[DFT (r2SCAN)] Rb2WF4Cl2 [C2/m], (010) surface, 9.2 Å film: IP = 2.8 eV
[DFT (LDA)] Y2TiInN [P4/mmm]: electronic density of states near the Fermi level (within about 0.4 eV) = 0.797 states/eV per atom, spin polarization near the Fermi level = 9.23 %, highest spin magnetic moment among all atomic sites = 0.588 μB
[hybrid DFT (HSE06)] Fe3Co2 [I4/mmm]: net magnetization = 2.5 Bohr magnetons per atom
[r2SCAN+SOC] Sr2Pt4Zn3Ga [P-4m2]: electronic density of states near the Fermi level (within about 0.4 eV) = 0.326 states/eV per atom